DFT (PBE) gives In3PSb2 (Fmm2) (remark: doubtful: the cell's symmetry or starting geometry may have kept it from a lower structure) a volume per atom of 27 Å3/atom.